{"compound": "V2SnPtS7Te", "space_group": "Cm, no. 8", "method": "SevenNet-0 (machine-learned potential)", "G_H [GPa]": 15.13, "Young's modulus (Voigt–Reuss–Hill average) [GPa]": 39.97, "highest zone-center phonon frequency of the computed cell [cm⁻¹]": 338.8, "ΔE_mix vs. R3m Sn3PtS7Te and R3m V3PtS7Te [meV per atom]": -4.563, "ν_H": 0.321, "isotropic aggregate V_P [km s⁻¹]": 3.385}
{"compound": "BaSrY2O5", "space_group": "Cm, no. 8", "method": "PBEsol", "G_H [GPa]": 46.10, "Young's modulus (Voigt–Reuss–Hill average) [GPa]": 121.5, "highest zone-center phonon frequency of the computed cell [cm⁻¹]": 521.7, "ΔE_mix vs. C2/m Ba2Y2O5 and C2/m Sr2Y2O5 [meV per atom]": 7.887, "ν_H": 0.317, "isotropic aggregate V_P [km s⁻¹]": 5.641}
{"compound": "LaLu5N6", "space_group": "C2/m, no. 12", "method": "r2SCAN", "G_H [GPa]": 127.4, "Young's modulus (Voigt–Reuss–Hill average) [GPa]": 306.5, "ν_H": 0.203, "isotropic aggregate V_P [km s⁻¹]": 5.651, "polycrystalline shear wave velocity [km s⁻¹]": 3.449, "elastic Debye temperature θ_D [K]": 468.5}
{"compound": "PdPt4Ag3", "space_group": "Amm2, no. 38", "method": "PET-OMAD-S (machine-learned potential)", "G_H [GPa]": 56.97, "Young's modulus (Voigt–Reuss–Hill average) [GPa]": 155.2, "highest zone-center phonon frequency of the computed cell [cm⁻¹]": 201.0, "ΔE_mix vs. Amm2 Pt5Ag3 and Amm2 Pd5Ag3 [meV per atom]": -7.529, "ν_H": 0.362, "isotropic aggregate V_P [km s⁻¹]": 4.026}
{"compound": "Ti3TaCu2", "space_group": "P4/mmm", "method": "PBEsol", "remark": "doubtful: a reported test of magnetic order or of stability may not show what is said of it", "G_H [GPa]": 33.45, "Young's modulus (Voigt–Reuss–Hill average) [GPa]": 93.18}
{"compound": "HgGaSbTe", "space_group": "R3m, no. 160", "method": "PBEsol", "G_H [GPa]": 20.94, "Young's modulus (Voigt–Reuss–Hill average) [GPa]": 54.52, "elastic constant C11 [GPa]": 73.82, "elastic constant C12 [GPa]": 29.53, "elastic constant C13 [GPa]": 29.09, "elastic constant C33 [GPa]": 91.59}
{"compound": "CdCo3O4", "space_group": "Pm-3m, no. 221", "method": "PET-OMat-S (machine-learned potential)", "remark": "not the ground state", "G_H [GPa]": 58.05, "Young's modulus (Voigt–Reuss–Hill average) [GPa]": 154.4, "highest zone-center phonon frequency of the computed cell [cm⁻¹]": 525.8, "ΔE_mix vs. Fm-3m CdO and Fm-3m CoO [meV per atom]": 112.2, "ν_H": 0.330, "isotropic aggregate V_P [km s⁻¹]": 5.867}
{"compound": "InGaAsP", "space_group": "P1, no. 1", "method": "PBEsol", "G_H [GPa]": 26.11, "Young's modulus (Voigt–Reuss–Hill average) [GPa]": 68.71, "ΔE_mix vs. Cmmm InGaP2 and Cmmm InGaAs2 [meV per atom]": 3.577, "ν_H": 0.316, "empirical-model Hv [GPa]": 3.942, "isotropic aggregate V_P [km s⁻¹]": 4.500}
{"compound": "MgSc2Hf", "space_group": "P4/mmm", "method": "SevenNet-0 (machine-learned potential)", "G_H [GPa]": 10.68, "Young's modulus (Voigt–Reuss–Hill average) [GPa]": 30.22, "elastic constant C11 [GPa]": 78.26, "elastic constant C12 [GPa]": 48.35, "elastic constant C13 [GPa]": 55.61, "elastic constant C33 [GPa]": 60.24}
{"compound": "K2MnH6", "space_group": "Fm-3m, no. 225", "method": "PBEsol", "G_H [GPa]": 9.04, "Young's modulus (Voigt–Reuss–Hill average) [GPa]": 22.89, "elastic constant C11 [GPa]": 28.25, "elastic constant C12 [GPa]": 10.35, "elastic constant C44 [GPa]": 9.10, "max. atomic spin moment m_s [μ_B]": 3.054}
{"compound": "BaCuSbSe3", "space_group": "P21/m, no. 11", "method": "MACE-MPA-0 (machine-learned potential)", "G_H [GPa]": 17.28, "Young's modulus (Voigt–Reuss–Hill average) [GPa]": 43.96, "ν_H": 0.272, "isotropic aggregate V_P [km s⁻¹]": 3.175, "polycrystalline shear wave velocity [km s⁻¹]": 1.776, "elastic Debye temperature θ_D [K]": 193.2}
{"compound": "TiGe2 (titanium digermanide)", "space_group": "P21/m, no. 11", "method": "PBEsol", "G_H [GPa]": 81.85, "Young's modulus (Voigt–Reuss–Hill average) [GPa]": 199.8, "ν_H": 0.220, "isotropic aggregate V_P [km s⁻¹]": 5.788, "polycrystalline shear wave velocity [km s⁻¹]": 3.466, "elastic Debye temperature θ_D [K]": 456.1}
{"compound": "CrPtNi3", "space_group": "C2/m, no. 12", "method": "MACE-MPA-0 (machine-learned potential)", "G_H [GPa]": 92.80, "Young's modulus (Voigt–Reuss–Hill average) [GPa]": 241.9, "ν_H": 0.303, "isotropic aggregate V_P [km s⁻¹]": 5.313, "polycrystalline shear wave velocity [km s⁻¹]": 2.823, "elastic Debye temperature θ_D [K]": 409.4}
{"compound": "Sc4Rh5In", "space_group": "P4/mmm, no. 123", "method": "PBEsol", "G_H [GPa]": 66.11, "Young's modulus (Voigt–Reuss–Hill average) [GPa]": 174.0, "elastic constant C11 [GPa]": 239.1, "elastic constant C12 [GPa]": 121.4, "elastic constant C13 [GPa]": 111.8, "elastic constant C33 [GPa]": 253.3}
{"compound": "ZnCd5Se3Te2S", "space_group": "Pm, no. 6", "method": "PBEsol", "G_H [GPa]": 16.24, "Young's modulus (Voigt–Reuss–Hill average) [GPa]": 43.99, "highest zone-center phonon frequency of the computed cell [cm⁻¹]": 264.2, "ΔE_mix vs. Pm ZnCd5Se3Te3 and Pm ZnCd5Se3S3 [meV per atom]": 4.220, "ν_H": 0.355, "isotropic aggregate V_P [km s⁻¹]": 3.593}
{"compound": "PbCd3Se4", "space_group": "Cm, no. 8", "method": "PET-MAD-S 1.6 (machine-learned potential)", "G_H [GPa]": 10.86, "Young's modulus (Voigt–Reuss–Hill average) [GPa]": 29.12, "highest zone-center phonon frequency of the computed cell [cm⁻¹]": 192.6, "ν_H": 0.341, "isotropic aggregate V_P [km s⁻¹]": 2.721, "polycrystalline shear wave velocity [km s⁻¹]": 1.336}
{"compound": "Ba2AuCu", "space_group": "Amm2, no. 38", "method": "PET-OMat-S (machine-learned potential)", "G_H [GPa]": 12.13, "Young's modulus (Voigt–Reuss–Hill average) [GPa]": 31.03, "ν_H": 0.279, "isotropic aggregate V_P [km s⁻¹]": 2.457, "polycrystalline shear wave velocity [km s⁻¹]": 1.359, "elastic Debye temperature θ_D [K]": 139.4}
{"compound": "Cu4Ga3AlO8", "space_group": "P-3m1", "method": "MACE-MPA-0 (machine-learned potential)", "G_H [GPa]": 58.54, "Young's modulus (Voigt–Reuss–Hill average) [GPa]": 154.5, "elastic constant C11 [GPa]": 214.6, "elastic constant C12 [GPa]": 75.59, "elastic constant C13 [GPa]": 85.31, "elastic constant C33 [GPa]": 420.3}
{"compound": "Mg3Y2Cu", "space_group": "P63/mmc, no. 194", "method": "SevenNet-0 (machine-learned potential)", "G_H [GPa]": 14.12, "Young's modulus (Voigt–Reuss–Hill average) [GPa]": 38.44, "elastic constant C11 [GPa]": 62.99, "elastic constant C12 [GPa]": 39.36, "elastic constant C13 [GPa]": 35.84, "elastic constant C33 [GPa]": 67.11}
{"compound": "Rb2K2AuBr2Cl", "space_group": "P2/m, no. 10", "method": "PBEsol", "G_H [GPa]": 7.19, "Young's modulus (Voigt–Reuss–Hill average) [GPa]": 18.51, "highest zone-center phonon frequency of the computed cell [cm⁻¹]": 127.4, "ΔE_mix vs. P2/m Rb4AuBr2Cl and P2/m K4AuBr2Cl [meV per atom]": 4.150, "ν_H": 0.286, "isotropic aggregate V_P [km s⁻¹]": 2.577}
{"compound": "CaSc2Pt3", "space_group": "P4/mmm, no. 123", "method": "PET-MAD-S 1.6 (machine-learned potential)", "G_H [GPa]": 41.07, "Young's modulus (Voigt–Reuss–Hill average) [GPa]": 107.0, "elastic constant C11 [GPa]": 131.9, "elastic constant C12 [GPa]": 72.06, "elastic constant C13 [GPa]": 62.45, "elastic constant C33 [GPa]": 157.4}
{"compound": "Pb2HgF6", "space_group": "Immm, no. 71", "method": "PBEsol", "G_H [GPa]": 16.05, "Young's modulus (Voigt–Reuss–Hill average) [GPa]": 45.16, "ν_H": 0.407, "isotropic aggregate V_P [km s⁻¹]": 3.497, "polycrystalline shear wave velocity [km s⁻¹]": 1.384}
{"compound": "Hg4Si3GeS4", "space_group": "Cm, no. 8", "method": "PET-OMAD-S (machine-learned potential)", "G_H [GPa]": 13.18, "Young's modulus (Voigt–Reuss–Hill average) [GPa]": 33.74, "highest zone-center phonon frequency of the computed cell [cm⁻¹]": 360.9, "ΔE_mix vs. Pmn21 HgGeS and Pmn21 HgSiS [meV per atom]": -0.226, "ν_H": 0.280, "isotropic aggregate V_P [km s⁻¹]": 2.441}
{"compound": "LiAgAl2Sn2Se8", "space_group": "Imm2, no. 44", "method": "SevenNet-0 (machine-learned potential)", "G_H [GPa]": 14.66, "Young's modulus (Voigt–Reuss–Hill average) [GPa]": 40.08, "highest zone-center phonon frequency of the computed cell [cm⁻¹]": 344.4, "ΔE_mix vs. Imma AgAlSnSe4 and Imma LiAlSnSe4 [meV per atom]": -0.513, "ν_H": 0.367, "isotropic aggregate V_P [km s⁻¹]": 3.708}